Calculated properties

Q: What does transition-state theory on r2SCAN+rVV10 give for the reaction Si-N + CH3OH → Si-OCH3 + H-N of one molecule with one Si-N bond in a-SiCN:H with 39 at.% H (modeled as Si$_{36}$N$_{22}$C$_{28}$H$_{54}$) (at one 1.77 Å bond picked for a low transition state, with the attacked Si bonded to 2 N and 2 C, and the leaving N to 1 H and 2 Si at angles of 116° and 118° to the bond) (remark: not checked against measurements; the glass is a bond-switching model; the attacked bond doesn't fully break; no tunnelling or back reaction)?
A: The log₁₀(k$_{0}$/s⁻¹) at 900 °C, with the zero-point term absorbed into the prefactor k$_{0}$ is 11.6.